Computed values

Crystal, Theory, Remark, Result
reaction Ti(CH3NCH2)(N(CH3)2)* → Ti(N(CH3)2)* + CH3NCH2* on N/Ti-terminated TiN(100), rev-vdW-DF2, -, "dTS(Ti-C), breaking bond 3.26 Å; ν‡ (magnitude of the imaginary frequency, fixed slab) 70 cm-1; net Bader charge on the adsorbate in the activated complex -0.08 e; ZPE correction to Ea,fwd -0.01 eV"
the reaction Ti(CH3)* + H* → Ti* + CH4* on Al-terminated Al3Ti(110), rev-vdW-DF2, "the saddle is only one stage's, and another may be higher; DFT didn't follow the whole path", "dTS(Ti-C), breaking bond 2.12 Å; C–H distance in the transition state, forming bond 1.54 Å; ν‡ (magnitude of the imaginary frequency, fixed slab) 942 cm-1; net Bader charge on the adsorbate in the activated complex 0.24 e; ZPE correction to Ea,fwd -0.02 eV"
elementary step Ti(C6H6)2* → Ti(C6H6)* + C6H6* on Al-terminated γ-phase TiAl(110), rev-vdW-DF2, the saddle is mainly another motion than the bond's breaking, "dTS(Ti-C), breaking bond 2.26 Å; ν‡ (magnitude of the imaginary frequency, fixed slab) 148 cm-1; net Bader charge on the adsorbate in the activated complex 0.26 e; ZPE correction to Ea,fwd -0.01 eV"
"fragmentation of surface-bound Ti(CH3)2 into surface-bound Ti(CH3) and CH3 on the Si-terminated (021) plane of C49-type TiSi2 (a shortest, b longest)", rev-vdW-DF2, the path may not begin at the reactant's pose; DFT didn't follow the whole path, "dTS(Ti-C), breaking bond 2.32 Å; ν‡ (magnitude of the imaginary frequency, fixed slab) 59 cm-1; net Bader charge on the adsorbate in the activated complex 0.18 e; ZPE correction to Ea,fwd -0.04 eV"